zincblende MgSe (F-43m), (110) face, 4.2 Å thin film by PBEsol -> IP 6.47 eV
orthorhombic Cd2ZnSeTe2 (Imm2), (010) face, 4.3 Å thin film by PBE0@PBE -> IP 6.00 eV
scheelite-type LuVO4, (001) face, 8.2 Å thin film by PBEsol -> IP 7.41 eV
β-InSe (P63/mmc), 2D slab, 1L by r²SCAN+D3(BJ)-ATM -> IP 6.23 eV
WSe2, neutral Se monovacancy (VSe) in a sheet, 36 atoms/cell by PW91 (remark: doubtful) -> IP 5.17 eV
hexagonal BN (P-6m2), 2D slab, 3L by rev-vdW-DF2 -> IP 5.95 eV
trigonal MgCdZn2S4 (P3m1), (11-20) face, 7.9 Å thin film by PBE -> IP 6.15 eV
GeSi2 (Imm2), (010) surface, 17.7 Å film, hydrogen-capped by PBE -> IP 4.53 eV
InGaSe2 (P3m1), sheet, 2 layers by LDA (remark: doubtful) -> IP 5.47 eV
γ-CuBr (F-43m), (110) face, 11.8 Å thin film by revPBE+U (remark: doubtful: the cells may differ in a second way, such as a distortion that only some of them made, so their differences needn't come from the stated change) -> IP 5.71 eV
GeAsSe, 2D slab by rSCAN -> IP 5.98 eV
trigonal BeZn3S3Se (P3m1), (11-20) face, 7.5 Å thin film by PBEsol -> IP 6.00 eV
rhombohedral In2Ga3As5 (R3m), (11-20) face, 8.2 Å thin film by PBEsol -> IP 4.96 eV
SrZrO3 (Pnma), (001) surface, 5.8 Å film by PBE -> IP 4.94 eV
MgCdI4, 2D slab by HSE06 -> IP 6.95 eV
rhombohedral RbLuOS (R3m), (11-20) face, 5.5 Å thin film by PBE+D3(BJ) -> IP 4.21 eV